Within LAK, SrZn2N2 in P2/m (-0.8% uniaxial strain along [100]) is found to have a near-Fermi-level density of states (DOS, window half-width ≈ 0.2 eV) of 0.152 states/eV per atom.
Within GGA-PBE, KGeAsCl2 in P-6m2 is found to have a near-Fermi-level density of states (DOS, window half-width ≈ 0.2 eV) of 1.173 states/eV per atom.
Within r²SCAN, Re1 S1 Te1 in R3m (at 2 GPa) is found to have a near-Fermi-level density of states (DOS, window half-width ≈ 0.2 eV) of 0.689 states/eV per atom and a Fermi velocity averaged over the Fermi surface of 3.516 10⁵ m/s.
Nb1 S1 Se1 in P-6m2 was studied in GGA-PBE, where its near-Fermi-level density of states (DOS, window half-width ≈ 0.2 eV) equals 0.895 states/eV per atom.
B1 LaP was studied in GGA-PBEsol (remark: doubtful), where its near-Fermi-level density of states (DOS, window half-width ≈ 0.2 eV) equals 0.116 states/eV per atom.
Within GGA-PBEsol, Ge1 Ni2 Si1 in P21 (-0.8% biaxial strain in the (001) plane) is found to have a near-Fermi-level density of states (DOS, window half-width ≈ 0.2 eV) of 0.369 states/eV per atom, a strain energy of 0.711 meV per atom and a mean in-plane stress (negative in compression) of -1.147 GPa.
B2 CoAl in Pm-3m (on the lattice of CoFe) was studied in WC, where its near-Fermi-level density of states (DOS, window half-width ≈ 0.2 eV) equals 0.392 states/eV per atom, its Fermi velocity averaged over the Fermi surface equals 3.040 10⁵ m/s and its largest single-site spin moment (m_max) equals 0.000 μ_B.
Au3CuSn2 in Immm was studied in GGA-PBEsol (remark: doubtful: it relaxed to a cell whose proportions differ from the given one's by over 8%), where its near-Fermi-level density of states (DOS, window half-width ≈ 0.2 eV) equals 0.342 states/eV per atom.
Within DFT-LDA, C1 Ge3 in P3m1 (-1.6% uniaxial strain along [11-20]) is found to have a near-Fermi-level density of states (DOS, window half-width ≈ 0.2 eV) of 0.146 states/eV per atom.
hexagonal Pd2Ge in P-62m (+1.5% biaxial strain in the (10-10) plane) was studied in GGA-PBE, where its near-Fermi-level density of states (DOS, window half-width ≈ 0.2 eV) equals 0.244 states/eV per atom.
NbReS4 in R3m (at 1.5 GPa) was studied in GGA-PBE, where its near-Fermi-level density of states (DOS, window half-width ≈ 0.2 eV) equals 0.591 states/eV per atom, its spin polarisation near the Fermi level equals 16.43 % and its largest single-site spin moment (m_max) equals 0.252 μ_B.
tetragonal rutile VO2 (-0.5% uniaxial strain along [001]) was studied in GGA-PBEsol, where its near-Fermi-level density of states (DOS, window half-width ≈ 0.2 eV) equals 0.507 states/eV per atom, its spin polarisation near the Fermi level equals 79.06 %, its largest single-site spin moment (m_max) equals 1.004 μ_B, its strain energy equals 0.296 meV per atom and its applied uniaxial stress (σ > 0 for tension) equals -1.729 GPa.